DFT results

| Formula | Symmetry | Method | Remark | Result |
|---|---|---|---|---|
| Zn₅Si₂O₈(O₂) | C222₁ | r2SCAN | - | Young's modulus 92 GPa |
| P4/nmm SrHCl(001) on P63/mmc InSe(0001) | - | r²SCAN+rVV10 | - | work of separation 0.178 J/m²; shortest distance across 3.41 Å; interface dipole -0.0809 eV |
| Ba₃SiO₅(001) covered by SrO(100) | - | r²SCAN+rVV10 | - | work of separation 0.586 J/m²; shortest distance across 2.42 Å; interface dipole 0.567 eV |
| K₂Te(111) covered by Ag(100), coincidence cell 3 | - | r²SCAN+rVV10 | this method failed a lab check: work of separation | work of separation 0.412 J/m² |
| ZrCuSiAs-type SmMnAsO | P4/nmm | r2SCAN | 4f moments left out | largest atomic moment 3.84 μB; magnetisation 0.00 T; lead of parallel spins over the best other order -496 meV per magnetic atom |
| ScB₂(10-11) covered by hexagonal C(0001) | - | r²SCAN+rVV10 | - | work of separation 0.474 J/m²; shortest distance across 2.99 Å; contact potential 0.621 eV |
| FeSe₂(010) covered by NaF(100) | - | r²SCAN+rVV10 | - | work of separation 0.219 J/m²; shortest distance across 3.04 Å; interface dipole -0.261 eV |
| Sr₅Cd₃Sb₃F₇ | P3 | HSE06 | - | theoretical least direct gap 1.18 eV; theoretical band gap with spin-orbit coupling 0.96 eV |
| AlN(10-10) covered by W₅Si₃(100) | - | r²SCAN+rVV10 | - | shortest distance across 1.93 Å; interface dipole 0.598 eV |
| MgB₇(010) covered by PbClF(001) | - | r²SCAN+rVV10 | - | work of separation 0.968 J/m²; shortest distance across 1.90 Å; interface dipole 0.850 eV |
| NaI(100)/ScAuSn(110) interface, coincidence cell 3 | - | r²SCAN+rVV10 with HSE06 band edges | - | valence offset (film less substrate) -2.78 eV; conduction offset (film less substrate) 1.53 eV |
| TiN(100) covered by MgAu(100) | - | r²SCAN+rVV10 | - | work of separation 1.43 J/m²; shortest distance across 2.79 Å; contact potential 1.97 eV |